Computed values

the gas-phase dissociative electron attachment e⁻ + GaMe(Me-amd) → GaMe + Me-amd⁻ (Me-amd: N,N'-dimethylacetamidinato) was studied in B2GP-PLYP-D3(BJ)//ωB97X-D3(BJ) (remark: not checked against measurements), where its thermochemical reaction threshold ΔE(0 K) equals 0.68 eV.

Within PBE0-D3(BJ)//ωB97X-D3(BJ), the gas-phase dissociative electron attachment e⁻ + MoO2(OH) → MoO(OH) + O⁻ (remark: not checked against measurements) is found to have a thermochemical reaction threshold ΔE(0 K) of 4.73 eV.

the gas-phase ion-pair formation e⁻ + Ru(CO) → Ru⁻ + CO⁺ + e⁻ was studied in PBE0-D3(BJ)//ωB97X-D3(BJ) (remark: not checked against measurements; an atom's spin-orbit lowering may be too small), where its thermochemical reaction threshold ΔE(0 K) equals 15.32 eV.

Within CCSD(T)//ωB97X-D3(BJ), the gas-phase dissociative ionization e⁻ + In(NH3) → In⁺ + NH3 + 2 e⁻ (remark: not checked against measurements) is found to have a thermochemical reaction threshold ΔE(0 K) of 5.98 eV.

Within r²SCAN-D4//ωB97X-D3(BJ), the gas-phase dissociative electron attachment e⁻ + BMe2(PH3) → BMe2⁻ + PH3 (remark: not checked against measurements) is found to have a thermochemical reaction threshold ΔE(0 K) of 1.16 eV.

the gas-phase ion-pair formation e⁻ + LaMeCl2 → LaMeCl⁺ + Cl⁻ + e⁻ was studied in r²SCAN-D4//ωB97X-D3(BJ) (remark: not checked against measurements), where its thermochemical reaction threshold ΔE(0 K) equals 7.27 eV.

Within B2GP-PLYP-D3(BJ)//ωB97X-D3(BJ), the gas-phase ion-pair formation e⁻ + RuO2Br → RuO2⁺ + Br⁻ + e⁻ (remark: not checked against measurements) is found to have a thermochemical reaction threshold ΔE(0 K) of 9.84 eV.

Within PBE0-D3(BJ)//ωB97X-D3(BJ), the gas-phase ion-pair formation e⁻ + Ta(NtBu)H2 → TaH2⁻ + NtBu⁺ (rearranged) + e⁻ (remark: not checked against measurements; a ground state's spin is unsure) is found to have a thermochemical reaction threshold ΔE(0 K) of 11.36 eV.